First-principles data

compound; system; theory; remark; result
aqueous cleavage of the Si-C bond of Si(OH)3-CH2SiH3 (a cluster model of SiC or SiCO) by water (helped by ethylenediamine); plus 3 explicit H2O, etchant conc. 1 M, proceeding associatively; r²SCAN-D4/SMD//B3LYP-D4; this method missed its lab check; "ΔG‡ at 25 °C (maximum rise in G from the reactants or any prior minimum) 110.6 kJ mol⁻¹; log10 of the Eyring rate constant per bond (s⁻¹) at 25 °C and 1 M etchant -6.6"
aqueous cleavage of the Y-O bond of Y(OH)2(H2O)-OSi(OH)3 (a cluster model of a silicate of Y) by acid hydrolysis with H3O⁺; 3 additional explicit water molecules, 1 M etchant, hydrolysis; PBE0-D3(BJ)/SMD//B3LYP-D4; "this method missed its lab check; the metal has fewer neighbors than in many solids, so may react far more easily than its film; the metal may hold too few waters; ωB97M-V's barriers on metals are below measured ones; forms with a further bridge, which can be much lower, were left out"; "ΔG‡ at 25 °C (maximum rise in G from the reactants or any prior minimum) 34.4 kJ mol⁻¹; log10 of the Eyring rate constant per bond (s⁻¹) at 25 °C and 1 M etchant 6.8"
aqueous Si-N bond scission in Si(OH)F2-NHSiH3 (a cluster representing silicon nitride) by HF in the presence of H3O⁺; 1 M pre-complexed etchant, +3 explicit H2O, associative route, alternative to the lowest route found; LC-ωPBE-D3(BJ)/SMD//B3LYP-D4; "this method missed its lab check; rough, as a constrained structure stands in for a saddle; ωB97M-V's Si-N barriers are far below those from measured etch rates"; ΔG‡ at 25 °C (maximum rise in G from the reactants or any prior minimum) 56.0 kJ mol⁻¹
hydrolytic cleavage in water, aided by HF, of the silicon–fluorine bond of fluorinated SiO2 modeled as a Si(OSiH3)3–F cluster; associative alternative to the lowest reaction path identified, at 1 M etchant with 3 more explicit waters; LC-ωPBE-D3(BJ)/SMD//B3LYP-D4; this method missed its lab check; ΔG‡ at 25 °C (maximum rise in G from the reactants or any prior minimum) 84.0 kJ mol⁻¹